Computed values

Calculations on B3 AlAs (-0.8% biaxial strain in the (110) plane) with DFT-r2SCAN (remark: doubtful: the result may have an error that comes from the set-up or the analysis) yield a mean electron effective mass of 0.32 m_e. As measured, unstrained AlAs (zinc blende, F-43m) has an electron mass of 0.71 m_e (density-of-states). Calculations on InI in Cmcm (at 4 GPa) with GLLB-SC yield a hole mass (harmonic mean over directions) of 0.111 m_e. Calculations on bcc Mo (at 10 GPa) with vdW-DF-C09 yield a density of states within about 0.2 eV of the Fermi level of 0.616 states/eV per atom and a mean Fermi velocity of 8.223 10⁵ m/s. Calculations on W₂AlN in P6₃/mmc with DFT-r2SCAN (remark: without LO-TO splitting) yield a highest zone-center phonon frequency of 602 cm-1. Calculations on L21 ScPd₂In with DFT (LDA) yield a volume of 16.5 Å³/atom. Calculations on NbGa₃ in I4/mmm (+1.5% biaxial strain in the (001) plane, other dimensions held) with DFT (LDA) yield a density of states within about 0.2 eV of the Fermi level of 0.161 states/eV per atom, a mean Fermi velocity of 3.418 10⁵ m/s, an energy relative to the unstrained cell of 7.961 meV/atom and a mean in-plane stress, positive in tension of 5.451 GPa. With DFT-PBEsol, we obtain for Ti₂CS in P6₃/mmc (at 10 GPa) a density of states within about 0.2 eV of the Fermi level of 0.228 states/eV per atom. With DFT-PBE, we obtain for fcc Ti a density of states within about 0.4 eV of the Fermi level of 1.696 states/eV per atom. Calculations on cubic InN with SevenNet-0 (machine-learned potential) yield a shear modulus (Hill average) of 49.02 GPa, a Young's modulus (Hill average) of 128.9 GPa, an elastic constant C11 of 154.9 GPa, an elastic constant C12 of 96.16 GPa, an elastic constant C44 of 69.08 GPa and a Poisson's ratio (Hill average) of 0.314. Calculations on PtAg3 in Pmmm with DFT-r2SCAN yield a density of states within about 0.2 eV of the Fermi level of 0.309 states/eV per atom, a mean Fermi velocity of 8.586 10⁵ m/s, a Drude plasma energy (mean over directions) of 6.556 eV and a resistivity times mean free path, ρλ (mean over directions) of 11.22 10⁻¹⁶ Ω m². With rigid-ion Morse (force field), we obtain for rhombohedral BaTiO₃ (-3% uniaxial strain along [0001]) (remark: doubtful) an energy relative to the unstrained cell of 11.55 meV/atom and a uniaxial stress, positive in tension of -9.658 GPa. With HSE06@PBE, we obtain for B2AsSb in R3m (+1.5% biaxial strain in the (11-20) plane) a theoretical smallest direct gap of 1.956 eV.